the reaction PtF6* + Si* → PtF5* + SiF* on Pt(111) by harmonic transition-state theory on r2SCAN+rVV10//rev-vdW-DF2 (remark: the same calculation in rev-vdW-DF2 missed its lab check on barriers; the saddle is only one stage's, and another may be higher; DFT didn't follow the whole path) => log10 of the backward rate constant in s⁻¹ (300 °C, per site at unit coverages) -13.5
the reaction Co(CO)2* → Co(CO)* + CO* on Al/Co-terminated CoAl(110) precovered with 5.5 AlCl per nm², 0.91 nm² cell by harmonic transition-state theory on optB88-vdW//rev-vdW-DF2 (remark: the same calculation in rev-vdW-DF2 missed its lab check on clean surfaces' barriers; no saddle, as the path falls straight to the products) => log10 of the backward rate constant in s⁻¹ (300 °C, per site at unit coverages) 9.6
hydrogen transfer from cyclo[CH2CH2CH2CH2CH2]* to the mixed Al–Cu-terminated η2-CuAl(001) surface (axes b < c < a), giving cyclo[CH2CH2CH2CH2CH]* + H* by harmonic transition-state theory on RPBE//rev-vdW-DF2 => log10 of the backward rate constant in s⁻¹ (300 °C, per site at unit coverages) 1.8, log10 of the reaction probability per collision from the gas (300 °C) -17.2
decomposition of adsorbed Al(C2H5)3Cl to adsorbed Al(C2H5)2Cl and adsorbed C2H5 on Al/Ru-terminated RuAl(110) by harmonic transition-state theory on optB88-vdW//rev-vdW-DF2 (remark: the same calculation in rev-vdW-DF2 missed its lab check on barriers) => log10 of the backward rate constant in s⁻¹ (300 °C, per site at unit coverages) 1.0
the reaction CH3CH2OH* → CH3CH2O* + H* on Ru(0001) precovered with 4.9 C2H5 per nm², 1.02 nm² cell by harmonic transition-state theory on RPBE//rev-vdW-DF2 (remark: the layer has a lower arrangement that the search missed; the layer rearranges into a lower form than its reference; the search may have missed a lower arrangement of the layer) => log10 of the backward rate constant in s⁻¹ (300 °C, per site at unit coverages) 6.9
surface reaction SiH3Cl(ads) → SiH2Cl(ads) + H(ads) on Co/Si-terminated CoSi(100) initially covered with 8.5 Cl adatoms per nm², 1.17 nm² cell by harmonic transition-state theory on rev-vdW-DF2 (remark: this method missed its lab check on clean surfaces' barriers; the surface itself rearranges; the layer rearranges into a higher form than its reference, and a lower one may exist) => log10 of the backward rate constant in s⁻¹ (300 °C, per site at unit coverages) 9.5
elementary step cyclo[C(CH2CH)CHCHCHCH]* + O* -> cyclo[C(CH2C)CHCHCHCH]* + OH* on the Ir(100) surface by harmonic transition-state theory on optB88-vdW//rev-vdW-DF2 (remark: the same calculation in rev-vdW-DF2 missed its lab check on barriers) => log10 of the backward rate constant in s⁻¹ (300 °C, per site at unit coverages) 8.2
reaction Al(CH3)3* → Al(CH3)2* + CH3* on Al-terminated Al3Ta(110) precovered with 3.6 N(CH3)2 per nm², 1.4 nm² cell by harmonic transition-state theory on r2SCAN+rVV10//rev-vdW-DF2 (remark: the same calculation in rev-vdW-DF2 missed its lab check on clean surfaces' barriers; the layer rearranges into a higher form than its reference, and a lower one may exist; the saddle has no imaginary mode on a rigid slab; the barrier may be too low, as DFT didn't follow the whole path; the saddle is mainly another motion than the bond's breaking) => log10 of the backward rate constant in s⁻¹ (300 °C, per site at unit coverages) 3.7
breakdown of Al(CH3)3Cl already adsorbed on nickel (111) into Al(CH3)2Cl* and CH3* by harmonic transition-state theory on optB88-vdW//rev-vdW-DF2 (remark: the same calculation in rev-vdW-DF2 missed its lab check on barriers; a bond is so stretched that an adsorbate may be little more than its pieces; a pose with a barely broken bond is lower; only an estimate, as no saddle converged) => log10 of the backward rate constant in s⁻¹ (300 °C, per site at unit coverages) 8.1
cleavage of adsorbed N2H4 into 2 surface-bound NH2 fragments on the (110) surface of molybdenum already carrying 2.3 acetylacetonate groups per square nanometer, 1.75 nm² cell, acac: acetylacetonate by harmonic transition-state theory on RPBE//rev-vdW-DF2 (remark: the layer rearranges into a lower form than its reference; the layer has a lower arrangement that the search missed) => log10 of the backward rate constant in s⁻¹ (300 °C, per site at unit coverages) -11.2
SiHCl3* ⟶ SiHCl2* + Cl* on the Si-terminated ZrSi2(021) surface (c < a < b) by harmonic transition-state theory on RPBE//rev-vdW-DF2 (remark: the saddle is mainly another motion than the bond's breaking) => log10 of the backward rate constant in s⁻¹ (300 °C, per site at unit coverages) -2.5, log10 of the reaction probability per collision from the gas (300 °C) -11.5
the reaction H2O* + O* → 2 OH* on Si-terminated Mo3Si(110) precovered with 11.8 O per nm², 1.35 nm² cell by harmonic transition-state theory on rev-vdW-DF2 (remark: this method missed its lab check on clean surfaces' barriers; the surface itself rearranges; the layer has a lower arrangement that the search missed; the layer rearranges into a higher form than its reference, and a lower one may exist) => log10 of the backward rate constant in s⁻¹ (300 °C, per site at unit coverages) 3.6